Computed values

| Compound | Case | Theory | Remark | E_sol per Ca (rocksalt CaO → monoclinic ZrO2) [eV per Ca] | Size of the change in the vacuum-level discontinuity caused by doping [eV] |
|---|---|---|---|---|---|
| freestanding (-111)-oriented monoclinic ZrO2 (P21/c) thin film with a thickness of 6 cation layers | adsorbate-free, 1 Ca substituted for Zr and 1 O removed per 44 Å² cell, Ca at the film center | r²SCAN on r²SCAN+rVV10 geometries | not checked against measurements | 1.403 | 0.09 |